## Pd₂PtTe₆ [C2/m]
HSE06 results
computed band-gap energy (incl. SOC): 0.00 eV

## CdZnAsBr [R3m]
HSE06 results
computed E_g^dir: 0.37 eV
computed band-gap energy (incl. SOC): 0.26 eV
computed direct gap E_g,dir with spin-orbit coupling included: 0.26 eV

## ScFe₂C₂ [Fddd]
r²SCAN results
reflectivity at 450 nm: 46 %
reflectivity at 550 nm: 50 %
reflectivity at 633 nm: 49 %
reflectivity at 650 nm: 49 %

## K₅Pr₄Si₄O₁₆F [I-4]
r²SCAN results
minimum silicon–oxygen bond distance d_min: 1.63 angstrom
minimum praseodymium–oxygen bond distance d_min: 2.44 angstrom
minimum potassium–oxygen bond distance d_min: 2.57 angstrom
minimum praseodymium–fluorine bond distance d_min: 2.72 angstrom
minimum potassium–fluorine bond distance d_min: 2.76 angstrom